ωB97M-V/SMD//B3LYP-D4 with no outer waters run on aqueous conversion of [Ru(C2H3O2)(H2O)5]⁺ (octahedral, singlet, ligand bound by 1 carboxyl O) to [Ru(C2H3O2)(H2O)4]⁺ (octahedral, singlet, ligand bound by 2 carboxyl O), balanced by liquid water; ligand, in any protonation state: acetate (remark: not checked against measurements) finished: ΔG°(25 °C) = 11.4 kJ/mol
ωB97M-V/SMD//B3LYP-D4 with no outer waters run on aqueous conversion of [Pb(NO3)2(H2O)2] (roughly pentagonal pyramidal, singlet, ligand bound by 4 O) to [Pb(NO3)2(H2O)] (square pyramidal, singlet, ligand bound by 4 O), balanced by liquid water; ligand, in any protonation state: nitrate (remark: not checked against measurements; a structure keeps a stray imaginary mode) finished: ΔG°(25 °C) = 1.1 kJ/mol